Computed values

crystal; space group; system; method; remark; result
In-Ga-Zn oxide (amorphous, 5:1:3 metal atomic ratio); -; "O atom (bonded to 2 In and 1 Ga; 2.89 Å from the defect) at an O vacancy with one H 3.8 Å away (charge -1; as H on metal; the missing O was bonded to 1 Ga and 2 Zn; the metals nearest to the vacant site are In at 1.6 Å, In at 1.8 Å, Zn at 1.9 Å, Zn at 3.5 Å and In at 3.6 Å)"; LAK on r2SCAN geometries; "such values missed their lab check; a learned potential made the glass; it may ionize in a larger cell; metals trap two of the electrons, and in HSE06 such forms are almost never as stable as charge +1"; C_Q (e²qQ/h) of ¹⁷O -3.21 MHz
protonolysis reaction TiI4(g) + HBr(g) → TiBrI3(g) + HI(g); -; -; r2SCAN-D4//ωB97X-D3(BJ); the same calculation in ωB97M-V missed its lab check on transition metals' reaction enthalpies; enthalpy change from reactants to products at 298 K -11.1 kJ/mol
β-Si3N4(0001) with 6.0 NH2 and 6.0 NH per nm²; -; etch step (*N)2(*NH)SiF + HF(g) + HF(g) → (*N)2SiF2···*NH2 + HF(g) (HF adding across the Si-N back bond (to *NH), with a second HF as the proton's relay), 1.50 nm² cell; transition-state theory on HSE06-D3(BJ)//r2SCAN+rVV10; "r2SCAN+rVV10 missed its lab check on barriers; a higher saddle may lie on the way; the products lie above the transition state"; "log10 of the kinetic constant in s⁻¹ for the adsorbed molecule passing over the barrier at 25 °C -8.1; log10 of the kinetic constant in s⁻¹ for the adsorbed molecule passing over the barrier at 250 °C 0.6; log10 of the kinetic constant in s⁻¹ for the adsorbed molecule passing over the barrier at 600 °C 5.2"
In-Ga-Zn oxide (amorphous, 1:4:1 metal atomic ratio); -; "O atom (bonded to 1 In and 2 Ga; 3.33 Å from the defect) at interstitial H (charge +1; as a hydroxyl; nearest metals Zn at 2.5 Å, Ga at 2.6 Å, In at 2.6 Å, Ga at 2.8 Å and Ga at 2.8 Å)"; DFT (r2SCAN); "such values missed their lab check; a learned potential made the glass; includes a lasting rearrangement of the glass"; "C_Q (e²qQ/h) of ¹⁷O 4.74 MHz; quadrupole asymmetry parameter η 0.41"
gaseous RuH(CH3)2Cp(CO); -; -; ωB97X-D3(BJ); a species has a lower, rearranged form; net dipole moment 2.95 D
SiO2(101) (α-cristobalite, 4.9 single silanols/nm²); -; "gain peak (mostly the antisymmetric C-H stretch of CH3 bonded to N; the higher in wavenumber of 2 such) in the infrared difference spectrum (after less before, reacting groups only, field normal to the surface, 20 cm-1 line width) of the step B-O-H* + Hf(NMe2)4 → B-O-Hf(NMe2)3* + HNMe2 (earlier: BCl3 binds at O-H and loses Cl as HCl, then H2O replaces the grafted group's Cl with OH, releasing HCl (twice)), computational cell 1.6 nm² in area"; r2SCAN+rVV10; "not checked against measurements; the product may have lower forms"; IR intensity gain per cell, expressed as a single line of equal peak height 30 km/mol
Cl transfer to the surface (SiH3Cl* → SiH3* + Cl*) on the Si-terminated (112) slab of tetragonal MoSi2 with a preadsorbed F layer of 16.9 atoms nm⁻²; -; slab area 1.24 × 10⁻¹⁴ cm² per cell; harmonic transition-state theory on r2SCAN+rVV10//rev-vdW-DF2; "the same calculation in rev-vdW-DF2 missed its lab check on clean surfaces' barriers; the layer has a lower arrangement that the search missed; the surface itself rearranges; may include a further rebuilding of the surface"; log10 of the reactive uptake coefficient at 300 °C, excluding site blocking by the layer -25.5
TaN (tantalum nitride); P-62m; V_N–C complex, C at a site neighboring 5 Ta; r2SCAN+rVV10 on rescaled r2SCAN geometries; "not checked against measurements; the lowest interstitial has a host atom off its site, which may take a high barrier to reach; in the undisturbed crystal it would dissolve less, bind to vacancies much more strongly and perhaps move faster"; "interstitial C–vacancy binding energy without zero-point correction (positive = attractive) 4.48 eV; zero-point-corrected vacancy binding energy E_bind of interstitial C (ZPE from r2SCAN, positive when binding is favorable) 4.48 eV"
AlN (aluminum nitride); -; H–Hf complex (H_i–Hf_Al), charge -1, spin 1/2, about C1 symmetry, nucleus: Al with 4 N at 1.87 to 1.92 Å, 2.97 Å from the atom with the most spin; PBEsol on HSE06 geometries; -; "aluminum-27 nuclear quadrupole coupling eQV_zz/h -1.94 MHz; net unpaired spin inside the atomic Voronoi polyhedron 0.103 electrons"
a free-standing (112) film of 8 cation layers cut from tetragonal (P42/nmc) Hf0.5Zr0.5O2; -; indexed on a 3.6 × 3.6 × 5.2 Å cell, Hf and Zr in alternate planes, with 1 × (O replaced by 2 F) on each face per 37 Å² cell; r2SCAN+rVV10; "not checked against measurements; it may have no barrier to the lower form; only metastable; the k-mesh can miss a band edge"; "electron affinity (E_vac − bulk E_C), higher-E_vac face 4.28 eV; χ (bulk CBM, lower-E_vac side) 4.06 eV"
monoclinic zirconium dioxide; P21/c; La–C complex (La_Zr–C_O), charge 0, spin 1/2, on the O site with 4 Zr at a mean 2.21 Å, about C1 symmetry, nucleus: C with 1 O at 1.39 Å, 3 Zr at 2.15 to 2.54 Å and 1 La at 2.57 Å, part of the defect and with the most spin; hybrid DFT (HSE06); -; "A_iso(¹³C) 36.4 MHz; anisotropic ¹³C HFC A_aniso (A∥ = A_iso + 2A_aniso) 53.7 MHz; net unpaired spin inside the atomic Voronoi polyhedron 0.586 electrons; s contribution to the site's PAW-sphere spin magnetisation 0.015 electrons; spin-up minus spin-down p occupation in the atom's PAW sphere 0.284 electrons"
prereaction complex for gas-phase formation of Nb(PH2)F4 and HF from NbF5 and PH3 by protonolysis; -; multiplicity: singlet; ωB97M-V//ωB97X-D3(BJ); not checked against measurements; H_rel (298 K, separated reactants as zero) -46.1 kJ/mol
ordered Ga0.25Al0.75P; P-43m; K substitutional on Ga (K_Ga), ordered alloy; DD-RSH-CAM; -; "(+1/0) charge transition level above the VBM 0.67 eV; (+1/0) charge transition level below the CBM 1.80 eV; (0/-1) charge transition level above the VBM 1.08 eV; (0/-1) charge transition level below the CBM 1.38 eV; (-1/-2) charge transition level above the VBM 1.48 eV; (-1/-2) charge transition level below the CBM 0.98 eV"
HfB2 (hafnium diboride); P6/mmm; O interstitial (O_i), in 1 bar H2O + 1 bar H2, provided no compound precipitates; r2SCAN+rVV10 on rescaled r2SCAN geometries; not checked against measurements; "log10 of the equilibrium concentration of dissolved O in atoms per host atom at 100 °C -57.9; log10 of the equilibrium concentration of dissolved O in atoms per host atom at 400 °C -33.2; log10 of the equilibrium concentration of dissolved O in atoms per host atom at 800 °C -21.6"
interstitial-type O defect near the interface of an orthorhombic Hf0.5Zr0.5O2(100) layer on non-crystalline SiO2; -; 1.3 Å past interface 1 into the amorphous SiO2, for q = 0 bound to 1 O + 1 Si, for q = -2 bound to 1 Hf + 1 Si; DFT (r2SCAN); "one site in one model; the same calculation in HSE06 missed its lab check"; position of the 0/-2 level above the valence-band top of orthorhombic Hf0.5Zr0.5O2 1.30 eV
amorphous Ga2O3; -; "Ga atom (neighbours O at 1.82, 1.84 and 1.88 Å; H at 1.58 Å; nearest metal Ga at 3.03 Å; 1.58 Å from the defect) at an O vacancy holding one H (charge +1; as H on metal; the missing O was bonded to 3 Ga; nearest metals Ga at 1.7 Å, Ga at 1.9 Å, Ga at 2.3 Å, Ga at 3.0 Å and Ga at 3.7 Å)"; LAK on r2SCAN geometries; "such values missed their lab check; a learned potential made the glass"; "⁷¹Ga quadrupolar coupling constant C_Q -11.4 MHz; quadrupole asymmetry parameter η 0.69"
InP (indium phosphide); -; P on the In site (P_In), μ_tot(q = +1) = 1 μB, μ_tot(q = 0) = 0 μB, q = 0 in a metastable atomic configuration; hybrid DFT (HSE06); such barriers missed their lab check, and real ones can be far lower; "E_b,n (classical, CC diagram, q = +1 before capture) 0.00 eV; activation barrier for capture of an electron at charge +1, Marcus model 0.00 eV; classical h⁺ capture barrier (CCD curve crossing, q_initial = 0) 1.30 eV; E_b (Marcus), hole capture, q = 0 0.90 eV"
layered hexagonal GaN doped with 16.7 cat% Sb, held flat; -; 0 GPa, Ga40Sb8N48 quasirandom supercell, single configuration; DFT-PBEsol; not checked against measurements; energy referenced to the wurtzite polymorph 370.7 meV per formula unit
In-Ga-Zn oxide (amorphous, 3:2:1 metal atomic ratio); -; O atom (bonded to 3 In and 1 Zn at 1.98 to 2.30 Å), melt-quench model no. 8, without defects; r2SCAN with semicore states; "such values missed their lab check; a learned potential made the glass"; C_Q (e²qQ/h) of ¹⁷O -1.09 MHz
O interstitial defect near the interface between SiO2 and the underlying Si3N4; -; 3.0 Å from interface 1 in a-SiO2, bonded to 2 Si for q = 0 and to 2 Si for q = -2; hybrid DFT (HSE06); "one site in one model; a metastable level; not converged with the cell's size; its depth differs with its charge; this method missed its lab check; includes rebonding"; "vertical CTL (-1 → -2) referenced to the VBM of a-Si3N4 4.37 eV; E(q = -2, geometry of q = -1) − E(q = -2, relaxed geometry) 2.79 eV; configuration-coordinate difference ΔQ between the -1 and -2 charge states 20.8 amu^½ Å"
bare Mo(110); -; "N atom (in C8H20N2Si; bonded to 2 C and Si) of reacted SiH2(NEt2)2 (split into C8H21N2Si (on Mo) and H (on Mo)), coverage 0.65 per nm²"; PBEsol ΔSCF on r2SCAN+rVV10 geometries; "its lab check passed, but had no case like this; other products may be lower"; N 1s BE (vs. E_F, one-point calibration to experiment) 398.30 eV
wurtzite GaN; P63mc; Li on Ga's site next to Mn on Ga's site, charge -2, spin 2, about Cs symmetry, nucleus: Ga with 4 N at 1.93 to 1.96 Å, 3.23 Å from the atom with the most spin, mean of 2 alike; r2SCAN on HSE06 geometries; -; "C_Q(⁶⁹Ga) -6.86 MHz; net unpaired spin inside the atomic Voronoi polyhedron 0.009 electrons"
F-terminated Ge(110) with one F per top-layer Ge atom; -; "etch step (*Ge)GeF3 + Br(g) → *Ge• + GeBrF3(g) (Br• breaking the last Ge-Ge back bond; once the site has reacted with 2 F2), periodic surface cell, 1.36 nm² in area"; r2SCAN+rVV10; -; ZPE correction to the activation energy from the adsorbed state -0.01 eV
the reaction Si2H6* → 2 SiH3* on Si-terminated NbSi2(10-12) precovered with 6.5 Br per nm²; -; 1.53 nm² cell; rev-vdW-DF2; "this method missed its lab check on clean surfaces' barriers; the surface itself rearranges; the layer rearranges into a higher form than its reference, and a lower one may exist; only an estimate, as no saddle converged"; "reverse activation barrier from the separately adsorbed products 1.90 eV; TS energy vs. gas-phase reactant 1.27 eV"